Computed values

r2SCAN+rVV10 predicts that BaIn2Te4 in Cccm has a density of 5.45 g/cm³ and a cohesive energy of 3.44 eV/atom. r²SCAN predicts that CuScTi2N4 in P-3m1 has a density of 4.93 g/cm³, an energy above competing phases of 51 meV/atom and a cohesive energy of 6.05 eV/atom. r²SCAN gives Ir3PtPb4O14 in #53 a density of 11.11 g/cm³, an energy above competing phases of -4 meV/atom, a cohesive energy of 4.61 eV/atom and a states at Fermi level of 0.30 per eV per atom. r2SCAN+rVV10 predicts that KBa6MgBi3Te3 in R3 has a density of 5.45 g/cm³ and a cohesive energy of 3.67 eV/atom. r²SCAN gives Ni2Ge (dinickel germanide) in #62 a density of 9.10 g/cm³, an energy above competing phases of 3 meV/atom, a cohesive energy of 4.65 eV/atom and a states at Fermi level of 0.51 per eV per atom. r²SCAN predicts that barium oxyapatite (Ba10O25P6) has a density of 4.65 g/cm³, an energy above competing phases of 21 meV/atom and a cohesive energy of 5.84 eV/atom. r2SCAN+rVV10 gives SnNaP in #160 a density of 3.73 g/cm³, an energy above competing phases of 26 meV/atom and a cohesive energy of 3.08 eV/atom. r²SCAN predicts that Fe5Mn2O2N6 in #160 has a density of 5.26 g/cm³, an energy above competing phases of 105 meV/atom, a cohesive energy of 4.80 eV/atom and a states at Fermi level of 0.35 per eV per atom. r²SCAN gives CoRu15Si16 in Fm-3m a density of 8.55 g/cm³, an energy above competing phases of 36 meV/atom, a cohesive energy of 6.05 eV/atom and a states at Fermi level of 0.21 per eV per atom. r²SCAN gives AlPt2Sr2 in #43 a density of 8.17 g/cm³, an energy above competing phases of 15 meV/atom, a cohesive energy of 4.66 eV/atom and a states at Fermi level of 0.46 per eV per atom. r²SCAN gives TlIn15Sn16O56 in R-3m a density of 7.29 g/cm³, an energy above competing phases of 97 meV/atom and a cohesive energy of 4.57 eV/atom. rev-vdW-DF2 predicts that Bi2Te2S in P63mc has a density of 7.33 g/cm³ and an energy above competing phases of -14 meV/atom. In experiments on Bi2Te2S (tetradymite, R-3m), the density is 7.3 g/cm³. r²SCAN gives W2VTiC4 in #166 a density of 10.64 g/cm³, an energy above competing phases of 78 meV/atom, a cohesive energy of 7.39 eV/atom and a states at Fermi level of 0.14 per eV per atom. r²SCAN gives AgLaSe in #194 a density of 7.18 g/cm³, an energy above competing phases of 264 meV/atom, a cohesive energy of 4.35 eV/atom and a states at Fermi level of 0.20 per eV per atom. r2SCAN+rVV10 gives In2GeTeSe in #156 a density of 5.51 g/cm³, an energy above competing phases of 30 meV/atom and a cohesive energy of 3.31 eV/atom. r²SCAN gives CaBa2O3 in #164 a density of 5.39 g/cm³, an energy above competing phases of 89 meV/atom and a cohesive energy of 5.27 eV/atom.